Simulation summary

| Crystal | Space group | Case | Functional | Total magnetic moment per cell [Bohr magnetons] | Largest atomic spin magnetic moment [Bohr magnetons] |
|---|---|---|---|---|---|
| BN | Fmm2 | substitutional C impurity at the N site, under +0.75% of biaxial strain in the (010) plane, 1 in 12 | DFT (LDA) | 0.939 | 0.159 |